Computed values

Compound, Symmetry, System, Functional, Remark, Result
(010) Ba2PdPH surface, P21/m, 8.8 Å thin film, GGA-PBEsol, -, EA 1.74 eV
(110) ScZr4N5 surface, I4/m, 5.1 Å thin film, DFT-LDA, doubtful, work function φ 2.82 eV
CuGa4, P3121, -, r2SCAN meta-GGA, -, electronic density of states near the Fermi level (within about 0.4 eV) 0.326 states/eV per atom
(10-10) IrNi surface, R-3m, 3.8 Å thin film, vdW-DF, -, work function φ 4.61 eV
La3ZnN, R-3c, "(11-20) surface, 14.1 Å film", r2SCAN meta-GGA, -, electronic density of states near the Fermi level (within about 0.2 eV) 0.730 states/eV per atom
Mn8Co10NiPd, I4/mmm, -, PBEsol+DMFT, -, theoretical bandgap energy 0.00 eV
Ge7Si5, Pm, "neutral Si antisite on the Ge site (site 5 of 7), 24 atoms per supercell", DD-RSH-CAM, -, theoretical largest energy gap near the Fermi level 0.940 eV; theoretical E_gap (HOMO-LUMO) 0.940 eV
Ta2WVS8, P-6m2, "Bi incorporated on the Ta sublattice, on 1 of 6 sublattice sites", PBEsol+DMFT, -, largest local d moment surviving at long times in the paramagnet 0.584 Bohr magnetons; largest instantaneous d-shell magnetic moment 1.843 Bohr magnetons
MgYTl, -, "(10-10) film, approximately 13 Å thick", GGA-PBEsol, -, electronic density of states near the Fermi level (within about 0.2 eV) 0.635 states/eV per atom
(101) Ca5Zn4Ga surface, P4/mmm, 10.6 Å thin film, r2SCAN meta-GGA, -, average nearest-neighbour interatomic distance 3.025 angstrom; slab thickness between the outermost nuclei 9.946 angstrom; minimum distance between any two atoms 2.672 angstrom
(101) Pd2AgCu3 surface, P4/mmm, 5.7 Å thin film, GGA-PBEsol, -, work function φ 4.69 eV
(0001) Ca4Pt3 surface, R-3m, 7.9 Å thin film, HSE06 hybrid DFT, -, theoretical bandgap energy 0.00 eV
(100) Ni2CuIn surface, I-4m2, 9.3 Å thin film, PET-OMat-S (machine-learned potential), -, γ_surf 1.48 J/m²
W2N, P63/mmc, "neutral N vacancy, W-rich environment, 24 atoms per supercell", HSE06 hybrid DFT, doubtful: it includes the strain energy of another functional's geometry, formation energy 2.97 eV
(010) InGaAl3Sb5 surface, Cm, 8.8 Å thin film, GGA-PBEsol, -, theoretical lowest direct band-gap energy E_dir 0.688 eV
(100) Zn4O3S surface, I-42m, 7.2 Å thin film, HSE12s, -, theoretical bandgap energy 1.14 eV
Ta2WMo5N8, P3m1, "P incorporated on the N sublattice (site 3 of 8), 12.5% P-doped", r2SCAN meta-GGA, -, electronic density of states near the Fermi level (within about 0.4 eV) 0.390 states/eV per atom
Ba2Ag3GaAl4, C222, "La substituting for Ba, 1 in 6", r2SCAN meta-GGA, -, electronic density of states near the Fermi level (within about 0.4 eV) 0.511 states/eV per atom
LiAg2SbSe4, I-4, "Cd incorporated on the Ag sublattice (site 2 of 2), on 1 of 8 sublattice sites", r2SCAN meta-GGA, doubtful, net μ_spin per cell 0.334 Bohr magnetons; maximum site-projected spin moment 0.020 Bohr magnetons
(110) full-Heusler TiMn2Al surface, -, 10.4 Å thin film, r2SCAN meta-GGA, doubtful, γ_surf 1.83 J/m²
(110) CdSn3Se4 surface, P4/mmm, 11.8 Å thin film, PET-MAD-S 1.6 (machine-learned potential), -, γ_surf 0.15 J/m²
B2 TmCd, -, -, HSE06 hybrid DFT, -, theoretical bandgap energy 0.00 eV
Pd4Si, Fdd2, "Ga incorporated on the Si sublattice, on 1 of 6 sublattice sites", MACE-MPA-0 (machine-learned potential), doubtful: it relaxed to a cell whose proportions differ from the given one's by over 8%, substitution energy 0.75 eV
Sn5Ge5Si2, P3m1, "Al incorporated on the Ge sublattice (site 1 of 5), on 1 of 15 sublattice sites", r2SCAN meta-GGA, -, length of lattice vector a 4.224 angstrom; cell length c 21.18 angstrom; mean distance between the dopant and its 4 nearest neighbours 2.622 angstrom; relative change in mean atomic volume 0.085 %